{"compound": "C1 N3 Ru2 Ta2", "space_group": "C2/m", "method": "DFT (r2SCAN)", "remark": "doubtful: it includes the strain energy of another functional's geometry", "energy of formation [eV per atom]": -0.21}
{"compound": "Ba3 O9 Sn1 Ti2", "space_group": "Pmm2", "method": "DFT-PBE", "energy of formation [eV per atom]": -2.79}
{"compound": "Cl1 Cs1 Ge1 I2", "space_group": "P4/mmm", "method": "DFT-PBEsol", "energy of formation [eV per atom]": -1.14}
{"compound": "WV3O8", "space_group": "Cmmm", "method": "DFT-PBEsol", "remark": "doubtful: it includes the strain energy of another functional's geometry", "energy of formation [eV per atom]": -2.43}
{"compound": "rutile tungsten dioxide", "space_group": "P4₂/mnm", "method": "DFT (LDA)", "energy of formation [eV per atom]": -2.32, "experimental value": "WO2 (P21/c): formation enthalpy -589.5 kJ/mol, or -2.037 eV/atom (298.15 K)"}
{"compound": "Co1 Ni3 Sn4", "space_group": "R3", "method": "DFT (r2SCAN)", "remark": "doubtful: it includes the strain energy of another functional's geometry", "energy of formation [eV per atom]": 0.07}
{"compound": "Cs1 F6 Sn1 Tl1", "space_group": "P3m1", "method": "SevenNet-l3i5 (machine-learned potential)", "energy of formation [eV per atom]": -2.56}
{"compound": "Ag1 F3 Li2", "space_group": "P6₃/mcm", "method": "DFT-PBE", "energy of formation [eV per atom]": -2.23}
{"compound": "S3 Se2 Zn5", "space_group": "R3m", "method": "DFT (LDA)", "energy of formation [eV per atom]": -0.75}
{"compound": "strontium hydride fluoride (SrHF)", "space_group": "F4̄3m", "method": "LAK", "energy of formation [eV per atom]": -2.50}
{"compound": "In1 Li3 O2", "space_group": "Cmce", "method": "DFT-PBEsol", "energy of formation [eV per atom]": -1.26}
{"compound": "Ba3SeTe2", "space_group": "P3m1", "system": "P3m1 order with 12% unlike pairs", "method": "PET-OMat-S (machine-learned potential)", "energy of formation [eV per atom]": -1.82}
{"compound": "B3 Ga1 N2 P2", "space_group": "P6̄m2", "method": "DFT (LDA)", "energy of formation [eV per atom]": 0.03}
{"compound": "Bi1 Ge1 Sb1 Te4", "space_group": "I4̄m2", "method": "DFT-PBEsol", "energy of formation [eV per atom]": -0.03}
{"compound": "O6 Pb2 Ru1 Zr1", "space_group": "P4/mmm", "method": "DFT-PBE", "remark": "doubtful: it includes the strain energy of another functional's geometry", "energy of formation [eV per atom]": -1.68}
{"compound": "Ag2 Ni1 Pd1", "space_group": "Pmmm", "system": "spins ferromagnetic", "method": "DFT-PBE", "energy of formation [eV per atom]": 0.14}
{"compound": "As2 Se1 Te2", "space_group": "C2/m", "method": "PBE+D3(BJ)", "energy of formation [eV per atom]": 0.00}
{"compound": "Ge3 S2 Te1", "space_group": "I4/mmm", "method": "r2SCAN+rVV10", "energy of formation [eV per atom]": -0.09}
{"compound": "Al1 Ga2 S6 Sc1", "space_group": "R3", "method": "DFT-PBE", "remark": "doubtful: it includes the strain energy of another functional's geometry", "energy of formation [eV per atom]": -0.96}
{"compound": "Cd1 Hg1 Se1 Te1", "space_group": "Pmm2", "method": "DFT (r2SCAN)", "energy of formation [eV per atom]": -0.42}
{"compound": "Sr2SnTiO6", "space_group": "P4/mmm", "method": "SevenNet-l3i5 (machine-learned potential)", "energy of formation [eV per atom]": -2.66}
{"compound": "O3 Te3 W2", "space_group": "Cmmm", "method": "DFT (r2SCAN)", "remark": "doubtful: it includes the strain energy of another functional's geometry", "energy of formation [eV per atom]": -0.89}
{"compound": "C1 Mn1 Y1", "space_group": "P4/nmm", "method": "DFT-PBEsol", "energy of formation [eV per atom]": -0.32}
{"compound": "As1 Br1 Cd2", "space_group": "P3m1", "method": "optB88-vdW", "energy of formation [eV per atom]": -0.43}